Calculated properties

With rev-vdW-DF2, we obtain for SiHBr3 adsorbed on Si-terminated C54-TiSi2(111) (remark: some starts fell apart, so it may be short-lived) an internal Br-Si bond length of the adsorbate of 2.22 Å and an internal Si-H bond length of the adsorbate of 1.48 Å.